## Pd₇Se₂ in P2₁/c, No. 14
DFT (r2SCAN) results
rms displacement along one axis at 298 K (Pd): 0.103 Å
rms displacement along one axis at 298 K (Se): 0.101 Å

## rock salt CsI
r2SCAN+rVV10 results
rms displacement along one axis at 298 K (Cs): 0.208 Å
rms displacement along one axis at 298 K (I): 0.213 Å

## γ-CuMoO₄ in P1̄, No. 2
DFT (r2SCAN) results
rms displacement along one axis at 298 K (Cu): 0.087 Å
rms displacement along one axis at 298 K (Mo): 0.073 Å
rms displacement along one axis at 298 K (O): 0.105 Å

## Mg₂RuO₄ in P4₁22, No. 91
DFT (r2SCAN) results
rms displacement along one axis at 298 K (Mg): 0.071 Å
rms displacement along one axis at 298 K (Ru): 0.055 Å
rms displacement along one axis at 298 K (O): 0.072 Å